Simulation summary

Formula, Symmetry, Functional, Remark, Result
CaMgCdS3, P-62m, PET-OMat-S (machine-learned potential), -, c11 101.9 GPa; c12 43.12 GPa; c13 16.25 GPa; c33 121.7 GPa; c44 -12.96 GPa; frequency of the highest optical mode at Γ in the computed cell 294.0 1/cm
TaNbTe8, P422, SevenNet-0 (machine-learned potential), -, c11 22.46 GPa; c12 26.82 GPa; c13 12.07 GPa; c33 31.44 GPa; c44 6.58 GPa
Na2Pb7, P-3m1, PET-OMAD-S (machine-learned potential), doubtful: it relaxed to a cell whose proportions differ from the given one's by over 8%, c11 28.75 GPa; c12 26.79 GPa; c13 22.37 GPa; c33 27.10 GPa; c44 -4.27 GPa; frequency of the highest optical mode at Γ in the computed cell 90.51 1/cm
fcc In, -, PET-MAD-S 1.6 (machine-learned potential), -, c11 35.08 GPa; c12 40.30 GPa; c44 2.96 GPa
InGa2Sn3, I-4m2, PET-OMAD-S (machine-learned potential), doubtful: the cell is unstable against strain in DFT, c11 21.39 GPa; c12 113.5 GPa; c13 35.67 GPa; c33 93.91 GPa; c44 0.57 GPa
bcc Ru, -, MACE-MPA-0 (machine-learned potential), -, c11 16.38 GPa; c12 347.1 GPa; c44 150.7 GPa
Ag2PdH4, I4/mmm, PBE, doubtful: the cell is unstable against strain in DFT, c11 114.8 GPa; c12 21.53 GPa; c13 38.98 GPa; c33 118.3 GPa; c44 -30.95 GPa
Ta3MoO6, R3, PET-OMat-S (machine-learned potential), -, c11 221.7 GPa; c12 224.7 GPa; c13 192.4 GPa; c33 329.7 GPa; c44 127.8 GPa; frequency of the highest optical mode at Γ in the computed cell 590.5 1/cm